Compound & Space group & System & Method & Remark & Highest Γ-point phonon frequency [cm^-1] \\
\hline
ordered Sn0.25Si0.75 & R3m, rhombohedral & same cell size and shape as GeSi3 & GFN1-xTB (tight binding) & without LO-TO splitting & 512 \\
MgCoTe2 & P-4m2, tetragonal & - & MACE-MPA-0 (machine-learned potential) & not the ground state; without LO-TO splitting & 225 \\